According to DD-RSH-CAM, Ca at the Al position in ordered Ga<sub>0.25</sub>Al<sub>0.75</sub>P (space group #215) (an ordered alloy) has a d<sub>min</sub>(Ca–P), q = +1 of 2.70 Å, an off-centre displacement of the Ca atom at charge +1 of 0.32 Å, a d<sub>min</sub>(Ca–P), q = 0 of 2.67 Å, an off-centre displacement of the Ca atom at charge 0 of 0.29 Å, a d<sub>min</sub>(Ca–P), q = -1 of 2.67 Å and an off-centre displacement of the Ca atom at charge -1 of 0.03 Å.